compound; symmetry; case; experiment; theory; remark; result
ilmenite CdSnO3; R-3; H substituting for O, 1 in 24; undoped CdSnO3 (ilmenite, R-3): band gap 3.07 eV; r2SCAN; -; "computed widest gap near the Fermi level 2.078 eV; computed gap between filled and empty levels 0.000 eV"
Hf5Zn; P4/mmm; (110) surface, 6.7 Å film; -; r2SCAN; -; density of states within about 0.2 eV of the Fermi level 1.317 states/eV per atom
Fe1 Sn2 Zr6; P6̄2m; -; -; GAM; -; volume 21.5 Å³ per atom
Nb1 Rh2 Zn1; I4/mmm; (100) surface plane, 4.0 Å thick film; -; r2SCAN; -; work function 4.66 eV
Co3Sn7; Im-3m; neutral Co vacancy, 40-atom cell, Co-rich; -; MACE-MPA-0 (machine-learned potential); -; formation energy 0.99 eV
Al5 Ni2 Ru3; P2/m; -; -; r2SCAN; -; formation energy -0.78 eV per atom
TiNbCSn; P-3m1; neutral Nb vacancy, 32-atom cell, from the pure elements; -; PBEsol; -; formation energy 2.95 eV
PtPd9Ag2; P4/mmm; Zn substituting for Ag, 1 in 4; -; PBEsol; -; density of states within about 0.4 eV of the Fermi level 1.277 states/eV per atom
H6 Ir1 Mg1 Na1; F4̄3m; Mn-on-Ir substitution (Mn_Ir), 1 out of 4; -; PBEsol+SOC; -; "net spin moment of the cell 2 μB; largest spin moment on one atom 1.985 μB; largest orbital moment on one atom, in size 0.260 μB"
AgTaO3; R-3c; neutral Ag vacancy, 40-atom cell, from the pure elements; -; r2SCAN; -; formation energy 1.00 eV
Hf2 Se4 Te2 Ti1; -; neutral vacancy on the Se sublattice (V_Se) (site 2 of 4) in a sheet, relative to the pure elements, supercell of 27 atoms; -; PET-MAD-S 1.6 (machine-learned potential); -; formation energy 2.62 eV
famatinite Cu3SbS4; I-42m; Re substituting for Cu (site 1 of 2), 1 in 12; -; LDA; doubtful: it includes the strain energy of another functional's geometry; substitution energy 1.06 eV
Ru1 Ta5; Cmmm; -; -; r2SCAN; -; "lattice constant a 4.647 Å; lattice constant b 13.76 Å; lattice constant c 3.223 Å; density 16.21 g/cm³; mean distance to the nearest neighbour 2.778 Å; shortest distance between two atoms 2.748 Å"
O4 Pt1 Rb3; I4/mmm; neutral vacancy on the Rb sublattice (V_Rb) (4-fold site), 32-atom host supercell; -; r2SCAN; -; "mean outward shift of the defect site's first shell of neighbours 0.023 Å; largest shift of a host atom 0.153 Å"
Fe2 Ni3 Pt3; F222; neutral vacancy on the Pt sublattice (V_Pt) (next to 4 Fe, 6 Ni and 2 Pt), relative to the pure elements, supercell of 32 atoms; -; r2SCAN; -; formation energy 2.15 eV
Ag3 O4; -; (010) film, ~9 Å thick, outermost O replaced by S; -; r2SCAN; -; work function 5.89 eV
Ga4 In1 N2 P2 Sb1; Imm2; -; -; PBEsol; -; computed band gap 0.00 eV
Ag1 Mg1 Pd2; P4/mmm; neutral vacancy on the Mg sublattice (V_Mg), 32-atom host supercell; -; PBEsol; -; density of states within about 0.4 eV of the Fermi level 0.451 states/eV per atom
Hf3 Mn4 Ta1; P4/mmm; -; -; PBEsol; doubtful; magnetic moment 0.11 μB per atom
Fe4 Rh1 Zr5; P4/mmm; (110) surface plane, 6.7 Å thick film; -; r2SCAN; -; surface energy 1.87 J/m²
BaSrCdAs2; Cmc21; (100) surface, 9.0 Å film; -; MS-PBEl; doubtful: it includes the strain energy of another functional's geometry; surface energy 0.74 J/m²
La2 Sr1; P3̄m1; (101̄1) surface plane, 12.4 Å thick film; -; PBEsol; -; surface energy 0.65 J/m²
Ir1 Si3 Tb1; I4mm; (100) surface plane, 8.3 Å thick film; -; PBEsol; -; surface energy 1.47 J/m²
Mo2 Nb1 Se6; -; neutral Nb-on-Mo antisite (Nb_Mo) (site 2 of 2) in a sheet, relative to the pure elements, supercell of 27 atoms; -; HSE06; doubtful: it includes the strain energy of another functional's geometry; formation energy -0.60 eV